Q: What does RPBE on r2SCAN geometries give for Ti-site Zn in amorphous Ru₅₀Ti₅₀ (mean over sites) (remark: not checked against measurements; a learned potential made the glass; only 1 site gave a value)?
A: The substitutional energy with respect to bulk zinc and bulk titanium is 0.66 eV.

Task: estimate the rev-vdW-DF2 result for the dissociation of adsorbed SiH₃N(CH₃)₂ into adsorbed SiH₂N(CH₃)₂ and adsorbed H on the Si-terminated (011) surface of PtSi (b < a < c setting) precovered with 17.7 Pt per nm² (1.58 nm² cell) (remark: this method missed its lab check on clean surfaces' barriers; an adsorbed state may be short-lived; it may split as it lands; the saddle has no imaginary mode on a rigid slab).
Answer: ETS − EIS, with the adsorbed reactant as initial state 0.01 eV